compound; space group; system; method; net spin on the atom (in its Voronoi cell) [electrons]
monoclinic hafnium dioxide; #14; pair made of tin incorporated on the hafnium sublattice and yttrium incorporated on the hafnium sublattice, charge +1, spin 1, about C1 symmetry, nucleus: Sn with 6 O at 2.00 to 2.13 Å, part of the defect, 4.52 Å from the atom with the most spin; DD-PBE0 on HSE06 geometries; -0.006
4H-SiC; P63mc; Hg on Si's site, 4H polytype, charge +1, spin 3/2, on the hexagonal site of Si, about C3v symmetry, nucleus: Si with 4 C at 1.86 to 1.88 Å, 1.86 Å from the atom with the most spin, mean of 3 alike, the lower in isotropic coupling's size of 2 such; DD-PBE0 on HSE06 geometries; 0.010